Simulation summary

crystal & case & functional & remark & thermodynamic transition level ε(+5/0) relative to the valence band maximum of amorphous InGaZnO$_{4}$ [eV] & thermodynamic transition level ε(+5/-1) relative to the valence band maximum of amorphous InGaZnO$_{4}$ [eV] \\
\hline
O-deficient site (V_O) with added N close to the a-SiO$_{2}$/a-InGaZnO$_{4}$ interface & z = 0.8 Å into amorphous InGaZnO$_{4}$, with z = 0 at interface 1 & HSE & one site in one model; the glass itself may hold the carrier; includes a wider rearrangement of the stack; an unsure charge correction; this method missed its lab check & 2.25 & 2.24 \\